Calculated properties

According to HSE06 on r2SCAN geometries, a Ga atom (bonded to 4 O; 2.96 Å from the defect) at interstitial H (charge -1; as H on metal; nearest metals In at 1.7 Å, In at 2.1 Å, Zn at 2.9 Å, Ga at 3.0 Å and In at 3.1 Å) in a-InGaZnO (In:Ga:Zn = 4:2:3) (remark: such values missed their lab check; a learned potential made the glass; usually not the lowest form at this charge) has a C_Q(⁷¹Ga) of 19.0 MHz.
According to HSE06 on r2SCAN geometries, a Ga atom (bonded to 4 O at 1.79 to 1.90 Å) (the lower in coupling of 2 such) in a-InGaZnO (In:Ga:Zn = 3:1:1) (defect-free, quenched sample 4) (remark: such values missed their lab check; a learned potential made the glass) has a C_Q(⁷¹Ga) of 18.3 MHz.
According to LAK on r2SCAN geometries, a Ga atom (bonded to 4 O at 1.82 to 1.86 Å) (the lower in coupling of 2 such) in a-InGaZnO (In:Ga:Zn = 1:3:2) (defect-free, quenched sample 4) (remark: such values missed their lab check; a learned potential made the glass) has a C_Q(⁷¹Ga) of 8.3 MHz.
According to r2SCAN meta-GGA, a Ga atom (bonded to 5 O; to 4 O without the defect; 2.81 Å from the defect) at an O vacancy holding two H (charge +2; as one H on metal and a hydroxyl; the missing O was bonded to 1 Ga and 2 Zn; nearest metals Ga at 1.8 Å, Zn at 2.5 Å, Zn at 2.8 Å, In at 3.1 Å and Ga at 3.7 Å) in amorphous InGaZnO4 of low density (4.75 g/cm³) (remark: such values missed their lab check; a learned potential made the glass; the sign means little, as η is near 1) has a C_Q(⁷¹Ga) of -23.1 MHz and a quadrupolar asymmetry parameter η_Q of 0.98.
At the LAK on r2SCAN geometries level, a Ga atom (bonded to 4 O; 3.55 Å from the defect) at an O vacancy holding one H (charge -1; as H on metal; the missing O was bonded to 3 Ga; nearest metals Ga at 1.9 Å, Ga at 1.9 Å, Ga at 2.3 Å, Zn at 3.2 Å and Ga at 3.3 Å) in amorphous Ga-Zn oxide (Ga:Zn = 2:1) (remark: such values missed their lab check; a learned potential made the glass; metals trap two of the electrons, and in HSE06 such forms are almost never as stable as charge +1) shows a C_Q(⁷¹Ga) of 22.0 MHz.
According to r2SCAN with semicore states, a Ga atom (bonded to 5 O at 1.86 to 2.12 Å) in a-InGaZnO (In:Ga:Zn = 2:3:1) (defect-free, quenched sample 1) (remark: such values missed their lab check; a learned potential made the glass) has a C_Q(⁷¹Ga) of 9.9 MHz.
At the r2SCAN meta-GGA level, a Ga atom (bonded to 4 O; 3.53 Å from the defect) at an O vacancy holding two H (charge 0; as two H on metals; the missing O was bonded to 1 In, 1 Ga and 2 Zn; nearest metals In at 1.9 Å, Zn at 2.4 Å, Zn at 2.4 Å, Ga at 2.7 Å and Zn at 3.4 Å) in amorphous In-Ga-Zn oxide (In:Ga:Zn = 1:1:2) (remark: such values missed their lab check; a learned potential made the glass; includes a lasting rearrangement of the glass) shows a C_Q(⁷¹Ga) of 26.1 MHz and a quadrupolar asymmetry parameter η_Q of 0.28.
According to r2SCAN meta-GGA, a Ga atom (neighbours O at 1.85, 1.91 and 1.94 Å; H at 1.58 Å; nearest metal Ga at 2.69 Å; 1.58 Å from the defect) at interstitial H (charge -1; as H on metal; nearest metals Ga at 1.6 Å, Ga at 2.1 Å, Ga at 2.8 Å, Ga at 2.8 Å and Ga at 3.5 Å) in a-Ga2O3 (remark: such values missed their lab check; a learned potential made the glass; usually not the lowest form at this charge) has a C_Q(⁷¹Ga) of -21.6 MHz and a quadrupolar asymmetry parameter η_Q of 0.31.
At the r2SCAN meta-GGA level, a Ga atom (bonded to 4 O at 1.81 to 1.89 Å) (the lower in coupling of 2 such) in a-InGaZnO (In:Ga:Zn = 1:4:1) (defect-free, quenched sample 2) (remark: such values missed their lab check; a learned potential made the glass) shows a C_Q(⁷¹Ga) of -13.9 MHz and a quadrupolar asymmetry parameter η_Q of 0.43.
At the HSE06 on r2SCAN geometries level, a Ga atom (bonded to 4 O; 3.61 Å from the defect) at an O vacancy holding one H (charge -1; as H on metal; the missing O was bonded to 2 In and 2 Zn; nearest metals Zn at 1.5 Å, In at 2.1 Å, In at 2.2 Å, Zn at 2.4 Å and In at 3.4 Å) in a-InGaZnO (In:Ga:Zn = 2:1:1) (remark: such values missed their lab check; a learned potential made the glass; it may ionize in a larger cell; metals trap two of the electrons, and in HSE06 such forms are almost never as stable as charge +1) shows a C_Q(⁷¹Ga) of 17.1 MHz.
According to r2SCAN meta-GGA, a Ga atom (bonded to 5 O at 1.83 to 2.08 Å) in a-InGaZnO (In:Ga:Zn = 1:2:1) (defect-free, quenched sample 1) (remark: such values missed their lab check; a learned potential made the glass) has a C_Q(⁷¹Ga) of -17.7 MHz and a quadrupolar asymmetry parameter η_Q of 0.62.
According to LAK on r2SCAN geometries, a Ga atom (bonded to 4 O; 3.77 Å from the defect) at an O vacancy holding one H (charge -1; as H on metal; the missing O was bonded to 1 In, 1 Ga and 1 Zn; nearest metals Ga at 1.8 Å, Zn at 2.0 Å, In at 2.5 Å, Zn at 3.0 Å and Zn at 3.3 Å) in amorphous In-Ga-Zn oxide (In:Ga:Zn = 2:1:2) (remark: such values missed their lab check; a learned potential made the glass; it may ionize in a larger cell; metals trap two of the electrons, and in HSE06 such forms are almost never as stable as charge +1; includes a lasting rearrangement of the glass) has a C_Q(⁷¹Ga) of -21.6 MHz.
According to HSE06 on r2SCAN geometries, a Ga atom (bonded to 4 O; 3.80 Å from the defect) at interstitial H (charge +1; as a hydroxyl; nearest metals Zn at 2.2 Å, Ga at 2.5 Å, Ga at 2.8 Å, Zn at 2.8 Å and In at 3.0 Å) in amorphous In-Ga-Zn oxide (In:Ga:Zn = 3:1:2) (remark: such values missed their lab check; a learned potential made the glass) has a C_Q(⁷¹Ga) of 12.7 MHz.
According to r2SCAN with semicore states, a Ga atom (bonded to 4 O at 1.82 to 1.89 Å) in amorphous In-Ga-Zn oxide (In:Ga:Zn = 1:1:4) (defect-free, quenched sample 2) (remark: such values missed their lab check; a learned potential made the glass) has a C_Q(⁷¹Ga) of 13.0 MHz.
According to LAK on r2SCAN geometries, a Ga atom (bonded to 5 O; to 4 O without the defect; 2.86 Å from the defect) at interstitial H (charge -1; as a hydroxyl; nearest metals In at 2.6 Å, In at 2.6 Å, In at 2.7 Å, Ga at 2.8 Å and Ga at 2.9 Å) in amorphous indium-gallium oxide (3:1 In:Ga) (remark: such values missed their lab check; a learned potential made the glass; it may ionize in a larger cell; metals trap two of the electrons, and in HSE06 such forms are almost never as stable as charge +1) has a C_Q(⁷¹Ga) of -13.9 MHz.
According to HSE06 on r2SCAN geometries, a Ga atom (bonded to 4 O; 3.75 Å from the defect) at an O vacancy (charge +2; the missing O was bonded to 2 In, 1 Ga and 1 Zn; nearest metals In at 2.0 Å, Zn at 2.2 Å, Ga at 2.3 Å, In at 2.7 Å and Zn at 3.3 Å) in a-InGaZnO (In:Ga:Zn = 1:3:6) (remark: such values missed their lab check; a learned potential made the glass; includes a lasting rearrangement of the glass) has a C_Q(⁷¹Ga) of 13.8 MHz.
According to HSE06 on r2SCAN geometries, a Ga atom (bonded to 5 O; 3.53 Å from the defect) at an O vacancy holding one H (charge +1; as H on metal; the missing O was bonded to 2 In and 2 Ga; nearest metals In at 2.0 Å, Ga at 2.3 Å, In at 2.3 Å, Ga at 2.4 Å and In at 2.9 Å) in a-InGaZnO (In:Ga:Zn = 3:2:1) (remark: such values missed their lab check; a learned potential made the glass) has a C_Q(⁷¹Ga) of 20.4 MHz.
According to r2SCAN meta-GGA, a Ga atom (bonded to 4 O; 3.90 Å from the defect) at interstitial H (charge +1; as a hydroxyl; nearest metals Zn at 2.5 Å, Zn at 2.5 Å, In at 2.7 Å, Zn at 2.7 Å and In at 3.0 Å) in a-InGaZnO (In:Ga:Zn = 2:1:3) (remark: such values missed their lab check; a learned potential made the glass) has a C_Q(⁷¹Ga) of -7.9 MHz and a quadrupolar asymmetry parameter η_Q of 0.58.
At the r2SCAN meta-GGA level, a Ga atom (bonded to 5 O at 1.92 to 2.03 Å) in amorphous indium-gallium oxide (1:5 In:Ga) (defect-free, quenched sample 1) (remark: such values missed their lab check; a learned potential made the glass) shows a C_Q(⁷¹Ga) of 19.6 MHz and a quadrupolar asymmetry parameter η_Q of 0.73.
At the HSE06 on r2SCAN geometries level, a Ga atom (bonded to 4 O; 3.90 Å from the defect) at interstitial H (charge -1; as H on metal; nearest metals Ga at 1.7 Å, Zn at 1.8 Å, Zn at 2.7 Å, Ga at 3.0 Å and Ga at 3.1 Å) in a-InGaZnO (In:Ga:Zn = 2:2:1) (remark: such values missed their lab check; a learned potential made the glass; usually not the lowest form at this charge) shows a C_Q(⁷¹Ga) of 31.4 MHz.